First-principles data

| Formula | Space group | System | Method | Remark | Result |
|---|---|---|---|---|---|
| α-cristobalite SiO2(101) with 4.9 single silanols per nm² | - | Al atom (in C3H7AlO; bonded to O, and to 2 O of the surface) of the adsorbed product of the step O-AlMe(OiPr)* + H → O-Al(OiPr)* + CH4 (earlier: AlMe2(OiPr) monomer binds at O-H and loses Me as CH4), coverage 0.61 per nm² | PBEsol ΔSCF on r²SCAN+rVV10 geometries | its lab check passed, but had no case like this; its calibration, in a metal, may not carry over; the product may have lower forms | core-level Al 2p3/2 binding energy (from the vacuum level of the adsorbate-free surface, calibrated to one measured line) 79.92 eV |
| CH₃CCCCH₃ on Mo(110) | - | - | r²SCAN+rVV10//rev-vdW-DF2 | the same calculation in rev-vdW-DF2 missed its lab check | formation energy (against CH4(g) and H2(g)) 3.33 eV |
| the gas-phase reaction TiCl3(SMe) → TiCl3 + SMe | - | - | ωB97M-V//PBE0-D3(BJ) | not checked against measurements; unsure, as CCSD(T) disagrees | bond dissociation enthalpy at 298 K 233.4 kJ/mol; Gibbs energy of reaction at 298 K and 1 bar 191 kJ/mol; Gibbs energy of reaction at 500 K and 1 bar 160 kJ/mol; Gibbs energy of reaction at 700 K and 1 bar 130 kJ/mol |
| InP | - | interstitial P (Pᵢ), charge 0, spin 1/2, about Cs symmetry, nucleus: P with 1 P at 2.13 Å and 3 In at 2.45 to 2.94 Å, part of the defect and with the most spin | PBEsol on HSE06 geometries | the isotropic part lacks core polarization; in a test radical the isotropic part was over 25% off the all-electron value | isotropic ³¹P hyperfine coupling a 54.4 MHz; axial ³¹P hyperfine coupling b (A∥ = a + 2b) 166 MHz |
| uncovered (111) face of iridium | - | surface Ir atom (bonded to 9 Ir, and to C of the adsorbate; 0.1 Å above the adsorbate-free surface's top heavy atom) beside the adsorbed product of the step Me* → CH2* + H* (earlier: Me is adsorbed alone), at a coverage of 0.98/nm² | r²SCAN on r²SCAN+rVV10 geometries | the product may have lower forms | Bader charge of Ir (ground state) 0.05 e; Bader charge of Ir (with the core hole, counting its charge) -0.12 e |
| CoSi₂ | Fm-3m | Ga at the Si position (Ga_Si) | RPBE | not checked against measurements | formation energy relative to that of Ga's most stable site (extreme Co-rich limit, where a native defect costs no energy) 0.00 eV; formation energy relative to that of Ga's most stable site (extreme Si-rich limit, where a native defect costs no energy) 0.20 eV; formation energy relative to that of Ga's most stable site (chemical potentials midway between their two extremes) 0.00 eV |
| amorphous phase of In-Ga-Zn-O with 2:3:1 cation stoichiometry | - | O atom (bonded to 4 In; 3.19 Å from the defect) at interstitial H (charge -1; as a hydroxyl; nearest metals Ga at 2.3 Å, Ga at 2.4 Å, Ga at 2.5 Å, In at 2.5 Å and In at 2.8 Å) | DFT (r2SCAN) | such values missed their lab check; a learned potential made the glass; it may ionize in a larger cell; metals trap two of the electrons, and in HSE06 such forms are almost never as stable as charge +1; the sign means little, as η is near 1 | quadrupole coupling C_Q of ¹⁷O 1.99 MHz; field-gradient asymmetry η 0.96 |
| a-InGaZnO₄ | - | O atom (bonded to 2 Ga and 1 Zn; 3.67 Å from the defect) at interstitial H (charge -1; as H on metal; nearest metals Zn at 1.7 Å, Ga at 1.8 Å, Zn at 2.7 Å, Ga at 2.9 Å and Zn at 3.0 Å) | LAK on r²SCAN geometries | such values missed their lab check; a learned potential made the glass; usually not the lowest form at this charge | quadrupole coupling C_Q of ¹⁷O 5.07 MHz |
| amorphous phase of In-Ga-Zn-O with 1:1:2 cation stoichiometry | - | O atom (bonded to 1 Ga and 2 Zn; to 1 In, 1 Ga and 2 Zn without the defect; 2.38 Å from the defect) at an O vacancy holding two H (charge +2; as one H on metal and a hydroxyl; the missing O was bonded to 1 In, 1 Ga and 2 Zn; nearest metals In at 2.0 Å, Zn at 2.2 Å, Zn at 2.4 Å, Ga at 2.6 Å and Zn at 3.5 Å) | HSE06 on r²SCAN geometries | such values missed their lab check; a learned potential made the glass; includes a lasting rearrangement of the glass | quadrupole coupling C_Q of ¹⁷O 5.37 MHz |
| Ag(PH₃) + Cl⁻ channel of DEA to gaseous AgCl(PH₃) | - | - | CCSD(T)//ωB97X-D3(BJ) | not checked against measurements | thermochemical threshold energy at 0 K 0.79 eV |
| the reaction CH3C(C)CH2* → CH2CC* + CH3* on Mo/N-terminated β-Mo2N(001) | - | - | harmonic transition-state theory on rev-vdW-DF2 | this method missed its lab check on barriers | log10 of the forward rate constant in s⁻¹ (200 °C) 3.3; log10 of the forward rate constant in s⁻¹ (300 °C) 5.0; log10 of the forward rate constant in s⁻¹ (400 °C) 6.2 |
| Hf(NMe2)4 adsorbed on fluorinated monoclinic HfO2(001), with 7.6 bridging F per nm² | - | coverage 0.95 per nm², intact | RPA@PBEsol//r²SCAN+rVV10 | not checked against measurements; one of several forms of this termination; the surface is metastable, as it has a lower form | adsorption energy (negative if bound) -3.33 eV |
| amorphous oxide of Ga and Zn in the atomic ratio 1:5 | - | Ga atom (bonded to 4 O; 3.84 Å from the defect) at an O vacancy (charge 0; the missing O was bonded to 1 Ga and 3 Zn; nearest metals Zn at 1.3 Å, Zn at 1.6 Å, Zn at 1.8 Å, Ga at 2.3 Å and Zn at 3.3 Å) | DFT (r2SCAN) | not checked against measurements; a learned potential made the glass; with the core hole its sign may differ | initial-state Ga 1s binding-energy shift (relative to its element's mean in the defect-free film) -0.50 eV; initial-state Ga 1s binding-energy shift (relative to the same atom without the defect) 0.03 eV |
| planar-constrained hexagonal h-AlN doped with Zr on 18.8% of cation sites and charge-balanced by 6.25% cation vacancies | - | cell and ions relaxed to zero stress, single Al₃₆Zr₉N₄₈ SQS cell | r²SCAN+rVV10 | not checked against measurements | energy relative to the wurtzite phase 105.8 meV per formula unit |
| gas-phase reaction CHCNH2 → CHCNH + H | - | - | a collision-limit estimate on ωB97M(2)//PBE0-D3(BJ) with Lindemann falloff | not checked against measurements | log10 of an upper bound on the rate constant in s⁻¹ (300 °C, in 100 Pa of N2) -17.9 |
| organosilicate glass (SiCOH) with CH2 as a quarter of its bridges (modelled as Si32C16O48H32) | - | reaction Si-C + HCl → Si-Cl + H-C of one molecule with one Si-C bond, at one 1.85 Å bond picked as typical, with the attacked Si bonded to 2 O and 2 C, and the leaving C to 2 H and 2 Si at angles of 110°, 110° and 111° to the bond | PBE0-D3(BJ) on r²SCAN+rVV10 geometries | barely checked against measurements; the glass is a bond-switching model; probably about 0.2 eV too low, to judge by coupled cluster on molecules | transition-state energy (relative to the free gas and the empty glass) 1.57 eV; activation barrier (from the molecule's lowest state beside the bond) 2.08 eV |
| O3 adsorbed on β-Si3N4(0001) with 6.0 F and 6.0 NH per nm² | - | coverage 0.67 per nm², intact | RPBE-D3//r²SCAN+rVV10 | not checked against measurements; the gap nearly closes, so it's sensitive to the cell and method | adsorption energy (negative if bound) -0.24 eV |
| the reaction CH3OH* → CH2OH* + H* on Si-terminated PtSi(011) (axes b < a < c) | - | - | RPBE//rev-vdW-DF2 | - | activation barrier from the adsorbed reactant 1.45 eV; energy of the transition state relative to the gas-phase reactant 1.20 eV |
| WO3 | P21/c | Ca on W's site | DFT (r2SCAN) | this charge state isn't settled | distance from the Ca atom to its nearest neighbour, O (charge -2) 2.17 Å; displacement of the Ca atom from the lattice site (charge -2) 0.20 Å; distance from the Ca atom to its nearest neighbour, O (charge -4) 2.18 Å; displacement of the Ca atom from the lattice site (charge -4) 0.11 Å |
| isolated neutral Li–Re atom pair | - | lowest electronic state found, classical scattering, repulsive part of the potential, Li projectile on a stationary Re target, lab-frame energy | scalar-relativistic r²SCAN | not checked against measurements | nuclear stopping cross section (at 104 eV) 15.0 eV Å²; nuclear stopping cross section (at 311 eV) 24.6 eV Å²; nuclear stopping cross section (at 1037 eV) 37.4 eV Å²; nuclear stopping cross section (at 3112 eV) 47.5 eV Å² |
| elementary step SiH₂CH₃* + * → CH₃* + SiH₂* on Si-terminated TiSi₂(111) in the C54 phase | - | - | harmonic transition-state theory on optB88-vdW//rev-vdW-DF2 | the same calculation in rev-vdW-DF2 missed its lab check on barriers | log10 of the forward rate constant in s⁻¹ (200 °C) 3.5; log10 of the forward rate constant in s⁻¹ (300 °C) 5.1; log10 of the forward rate constant in s⁻¹ (400 °C) 6.3; log10 of the backward rate constant in s⁻¹ (300 °C, per site at unit coverages) 7.7 |
| gas-phase reaction BH2(NCO) → BH + HNCO | - | - | PBE0-D3(BJ) | not checked against measurements | reaction enthalpy at 298 K 480.9 kJ/mol; reaction entropy at 298 K and 1 bar 129 J/(mol K) |
| the reaction Ru(hfac)2(CO)2* → Ru(hfac)2(CO)* + CO* on Ru(0001) | - | hfac: hexafluoroacetylacetonate | optB88-vdW//rev-vdW-DF2 | this method puts whole depositions too far uphill | reaction energy (each species adsorbed separately) -1.46 eV |
| W | Im-3m | under uniaxial tension along [111], all other stress components relaxed | DFT (PBEsol) | the same calculation in r2SCAN missed its lab check | ideal tensile strength (first peak of the true stress) 41.4 GPa |
| the aqueous cleavage of the Si-O bond of Si(OH)2-O in the ring Si(OH)2O(Si(OH)2O) (a cluster model of strained SiO2) by HF2⁻ | - | 3 further explicit waters, etchant at 1 mol/L, associative path | r²SCAN-D4/SMD//B3LYP-D4 | this method missed its lab check | Gibbs energy barrier at 25 °C (largest rise from the reactants or any minimum reached first) 18.5 kJ/mol; log10 of the Eyring rate per bond in s⁻¹ (25 °C, 1 mol/L of etchant) 9.6 |
| gaseous Mo(EtCp)(CO)2(NO)⁻ | - | anion of: dicarbonyl(ethylcyclopentadienyl)(nitrosyl)molybdenum | ωB97M-V//ωB97X-D3(BJ) | - | ground-state spin multiplicity 2 |
| CH3NH2 adsorbed on Sc/Si-terminated ScSi(010) (axes c < a < b) | - | - | rev-vdW-DF2 | the program warned about an electronic state | shortest bond from adsorbate N to surface Sc 2.33 Å; C-H bond length within the adsorbate 1.10 Å; C-N bond length within the adsorbate 1.48 Å; N-H bond length within the adsorbate 1.03 Å |
| bare Ru(0001) surface relative to amorphous SiO₂ with 4.1 OH nm⁻² | - | initial uptake of (1,3-cyclohexadiene)(p-cymene)ruthenium after the inhibitor acetylacetone (enol) (100 Pa; a layer with a one-molecule gap in each cell wherever it stays), at 10 Pa precursor | transition-state theory on optB88-vdW//r²SCAN+rVV10 (no better than guessing on published processes) | r2SCAN+rVV10 missed its lab check on sticking probabilities; first steps on ideal surfaces, not a film's selectivity; one patch of a glass that a learned potential made; the limits are for a further step that takes 1 s or no time; the slab has a lower form; this approach missed its lab check on selectivity; uptake on Ru(0001) is rough; uptake on SiO2 may be too low | lower limit of log10 of the uptake rate on Ru(0001) over that on SiO2 (150 °C) -3.9; lower limit of log10 of the uptake rate on Ru(0001) over that on SiO2 (250 °C) -4.4; lower limit of log10 of the uptake rate on Ru(0001) over that on SiO2 (350 °C) -4.4; upper limit of log10 of the uptake rate on Ru(0001) over that on SiO2 (150 °C) 0.2; upper limit of log10 of the uptake rate on Ru(0001) over that on SiO2 (250 °C) 2.7; upper limit of log10 of the uptake rate on Ru(0001) over that on SiO2 (350 °C) 3.9 |
| the reaction acac* → CH3CCHC(CH3)O* + O* on Co/Si-terminated CoSi(100) | - | acac: acetylacetonate | optB88-vdW//rev-vdW-DF2 | not checked against measurements | reaction energy (each species adsorbed separately) -0.04 eV |
| initially bare Si(100), with buckled dimers (p(2×2)), after adsorbing 10.2 H per nm² | - | reaction H(g) → H(surface), 1.18 nm² cell | r²SCAN+rVV10 | this method missed its lab check on metals; a rebuilt layer, which a real surface needn't reach | mean reaction energy (from zero up to this coverage) -3.10 eV |
| W-decorated Σ5 (210)[001] symmetric tilt GB in face-centred cubic Rh | - | dopant on Rh site, 6.19 dopant atoms/nm² | r²SCAN + Landauer transport | this method missed its lab check on pure metals' clean boundaries; may not be converged | specific resistance added to the clean boundary's 0.468 fΩ m²; specific resistance 0.777 fΩ m²; mean electron reflection probability 64.7 %; Landauer conductance per area 0.8323 ×10¹⁵ S/m² |
| zinc-blende AlAs | F-43m | Ta on Al's site, neutral, 2 unpaired electrons, 1e20 defects/cm³ | r²SCAN + T-matrix and Boltzmann transport | this method missed its lab check; leaves out scattering by the defect's spin or reorientation | lattice thermal conductivity at 300 K (free paths limited by boundaries to 20 nm) 6.98 W/(m K); lattice thermal conductivity at 300 K (free paths limited by boundaries to 100 nm) 13.8 W/(m K); lattice thermal conductivity at 300 K (free paths limited by boundaries to 1000 nm) 21.6 W/(m K) |